Calculated properties

Crystal; Case; Method; Remark; ΔEB(O 1s, initial state) with respect to the pristine-film O average [eV]; Initial-state O 1s core-level binding energy shift relative to the same atom in the defect-free structure [eV]
amorphous InGaZnO4 of low density (5.53 g/cm³); "O atom (bonded to 1 In, 1 Ga and 1 Zn; 3.26 Å from the defect) at an O vacancy (charge +2; the missing O was bonded to 1 In, 1 Ga and 1 Zn; nearest metals Zn at 2.4 Å, In at 2.5 Å, Ga at 2.7 Å, Zn at 3.0 Å and In at 3.2 Å)"; r2SCAN; "not checked against measurements; a learned potential made the glass; without the cell's charged background, about 0.2 eV higher per unit of positive charge; with the core hole its sign may differ"; -0.01; 0.07